DFT results

According to r²SCAN, TiRhAu in Imm2 has an EFG tensor eigenvalue Vzz for Ti of 2.33 ×10²¹ V/m², a (Vxx − Vyy)/Vzz at the Ti site of 0.67, an absolute value of the nuclear quadrupole coupling constant of titanium of 13.9 MHz, a highest ν_NQR(Ti) of 2.84 MHz, an EFG tensor eigenvalue Vzz for Rh of -12.2 ×10²¹ V/m² and a (Vxx − Vyy)/Vzz at the Rh site of 0.32. According to r²SCAN, Zr5AuIn4 in P4/mmm has a 5p orbital population per In atom (occupied states) of 2.3 and an EF-referenced center of mass of the occupied In 5p partial DOS of -2.80 eV. According to r²SCAN, δ-aluminum oxyhydroxide in No. 31 has a calculated electronic band gap of 6.86 eV. According to r²SCAN, Rb6PaO6 in No. 148 has a total magnetic moment per atom of 0.08 Bohr magnetons per atom. According to r2SCAN+rVV10, V2SeS3 in Pm has an elastic constant C11 of 97.2 GPa, an elastic constant C12 of 49.5 GPa, an elastic constant C13 of 26.4 GPa, an elastic constant C22 of 138 GPa, an elastic constant C23 of 15.1 GPa and an elastic constant C33 of 38.1 GPa. At the r²SCAN level, Na2OsCdH6 in No. 164 shows a me* (∥ ab) of 0.76 m_e and a me*[001] of 0.70 m_e. According to r²SCAN, NdPt in Cmcm has an elastic constant C44 of 41.5 GPa, an elastic constant C55 of 42.3 GPa and an elastic constant C66 of 25.1 GPa. At the r2SCAN shifted to the HSE06 gap level, Ba3O2(PO4) in No. 8 shows a refractive index na at 589 nm of 1.73, a b-axis refractive index at 589 nm of 1.76 and a n(589 nm, E ⊥ ab) of 2.70. At the r²SCAN level, Ho3Ni6Al2 in Im-3m (remark: metallic, and in good metals electrons carry most of the heat) shows a Wiedemann–Franz estimate of κe at T = 300 K of 12 W/(m K), a ratio of bulk to shear moduli (K/G) of 1.92, a longitudinal sound velocity of 4.68 km s⁻¹, a sound velocity vT (shear mode) of 2.59 km s⁻¹, an average sound velocity of 2.89 km s⁻¹, a Debye temperature of 344 K and a κL,min of 0.88 W/(m K). At the r2SCAN+rVV10 level, TlLuMnSe3 in No. 63 shows a ⟨V_Bader⟩(Tl) of 29.9 Å³, a ⟨V_Bader⟩(Lu) of 14.4 Å³, a ⟨V_Bader⟩(Mn) of 13.4 Å³ and a ⟨V_Bader⟩(Se) of 32.8 Å³. At the r²SCAN level, BaPtGa4 in No. 63 shows a reflectance at 450 nm of 62 %, a reflectance at 550 nm of 66 %, a reflectance at 633 nm of 70 % and a reflectance at 650 nm of 71 %. According to r2SCAN+rVV10, C14H14CuN4O6 in No. 2 has a 3d orbital population per Cu atom (occupied states) of 9.2, an occupied Cu 3d band centre relative to the VBM of -2.13 eV, a 2p orbital population per C atom (occupied states) of 2.4, an occupied C 2p band centre relative to the VBM of -5.81 eV, a 2p orbital population per O atom (occupied states) of 4.6 and an occupied O 2p band centre relative to the VBM of -4.51 eV.